First-principles data

Q: What does SevenNet-l3i5 (machine-learned potential) give for tetragonal As2Ge2HfZr [P4mm]?
A: The elastic constant C44 is 50.35 GPa, the Poisson's ratio (Hill average) is 0.294, the longitudinal speed of sound in a polycrystal is 4.850 km/s, the transverse speed of sound in a polycrystal is 2.618 km/s and the elastic Debye temperature is 327.3 K.

Q: What does PET-OMat-S (machine-learned potential) give for rhombohedral In2P2Sr [R-3m]?
A: The elastic constant C44 is 21.86 GPa, the Poisson's ratio (Hill average) is 0.265, the longitudinal speed of sound in a polycrystal is 4.313 km/s, the transverse speed of sound in a polycrystal is 2.438 km/s and the elastic Debye temperature is 269.4 K.

Q: What does PET-OMAD-S (machine-learned potential) give for tetragonal Ga3InP2Sb2 [P-4m2]?
A: The elastic constant C44 is 29.54 GPa, the Poisson's ratio (Hill average) is 0.316, the Vickers hardness (empirical estimate) is 3.769 GPa, the longitudinal speed of sound in a polycrystal is 4.236 km/s, the transverse speed of sound in a polycrystal is 2.198 km/s and the elastic Debye temperature is 249.6 K.

Q: What does MACE-MPA-0 (machine-learned potential) give for trigonal Ba2H2Se [P-3m1]?
A: The elastic constant C44 is 22.87 GPa, the Poisson's ratio (Hill average) is 0.246, the longitudinal speed of sound in a polycrystal is 3.842 km/s, the transverse speed of sound in a polycrystal is 2.229 km/s and the elastic Debye temperature is 243.5 K.

Q: What does PET-OMat-S (machine-learned potential) give for YPt5Te [P4/mmm]?
A: The elastic constant C44 is 39.09 GPa, the Poisson's ratio (Hill average) is 0.364, the longitudinal speed of sound in a polycrystal is 3.702 km/s, the transverse speed of sound in a polycrystal is 1.713 km/s and the elastic Debye temperature is 216.5 K.

Task: estimate the SevenNet-l3i5 (machine-learned potential) result for Ag2LaAs2 [P-3m1].
Answer: elastic constant C44 11.30 GPa, Poisson's ratio (Hill average) 0.371, longitudinal speed of sound in a polycrystal 3.590 km/s, transverse speed of sound in a polycrystal 1.628 km/s and elastic Debye temperature 189.4 K

Q: What does EAM (force field) give for hexagonal Al3AuCuNiZr3 [P-6]?
A: The elastic constant C44 is 38.99 GPa, the Poisson's ratio (Hill average) is 0.430, the longitudinal speed of sound in a polycrystal is 4.307 km/s, the transverse speed of sound in a polycrystal is 1.510 km/s and the elastic Debye temperature is 196.0 K.

Q: What does GGA-PBEsol give for hexagonal C2CuLiV4 [P-6m2]?
A: The elastic constant C44 is 9.78 GPa and the Poisson's ratio (Hill average) is 0.357.

Task: estimate the PET-OMat-S (machine-learned potential) result for tetragonal Au8MnNiSc2 [I4/mmm].
Answer: elastic constant C44 35.65 GPa, Poisson's ratio (Hill average) 0.398, longitudinal speed of sound in a polycrystal 3.337 km/s, transverse speed of sound in a polycrystal 1.372 km/s and elastic Debye temperature 177.8 K

Q: What does PET-OMat-S (machine-learned potential) give for trigonal BaO8TiV2 [P-3m1]?
A: The elastic constant C44 is 27.01 GPa, the Poisson's ratio (Hill average) is 0.302, the longitudinal speed of sound in a polycrystal is 5.501 km/s, the transverse speed of sound in a polycrystal is 2.929 km/s and the elastic Debye temperature is 384.1 K.

Task: estimate the PET-OMAD-S (machine-learned potential) result for tetragonal BaNa2Sb2Sr [P-4m2].
Answer: elastic constant C44 6.85 GPa, Poisson's ratio (Hill average) 0.348, longitudinal speed of sound in a polycrystal 3.046 km/s, transverse speed of sound in a polycrystal 1.471 km/s and elastic Debye temperature 146.4 K

Task: estimate the PET-OMat-S (machine-learned potential) result for Ba2TiS2Se2 [I4/mmm].
Answer: elastic constant C44 16.92 GPa, Poisson's ratio (Hill average) 0.288, longitudinal speed of sound in a polycrystal 4.220 km/s, transverse speed of sound in a polycrystal 2.303 km/s and elastic Debye temperature 253.8 K

Task: estimate the HSE result for cubic CoInMnNi [F-43m].
Answer: elastic constant C44 93.62 GPa, largest spin moment on one atom 4.146 μB, Poisson's ratio (Hill average) 0.252, longitudinal speed of sound in a polycrystal 4.844 km/s, transverse speed of sound in a polycrystal 2.791 km/s and elastic Debye temperature 379.8 K

Q: What does SevenNet-0 (machine-learned potential) give for tetragonal Cs2FRbTe [P4/mmm]?
A: The elastic constant C44 is 6.28 GPa, the Poisson's ratio (Hill average) is 0.326, the longitudinal speed of sound in a polycrystal is 2.347 km/s, the transverse speed of sound in a polycrystal is 1.194 km/s and the elastic Debye temperature is 117.2 K.

Q: What does PET-MAD-S 1.6 (machine-learned potential) give for tetragonal CuGa3P2Te2 [P-4m2]?
A: The elastic constant C44 is 47.74 GPa, the Poisson's ratio (Hill average) is 0.258, the longitudinal speed of sound in a polycrystal is 4.643 km/s, the transverse speed of sound in a polycrystal is 2.652 km/s and the elastic Debye temperature is 305.9 K.

Q: What does GFN1-xTB (tight binding) give for tetragonal As2Ga4PSb [I-42m]?
A: The elastic constant C44 is 38.29 GPa, the Poisson's ratio (Hill average) is 0.286, the Vickers hardness (empirical estimate) is 4.477 GPa, the longitudinal speed of sound in a polycrystal is 4.503 km/s, the transverse speed of sound in a polycrystal is 2.464 km/s and the elastic Debye temperature is 280.8 K.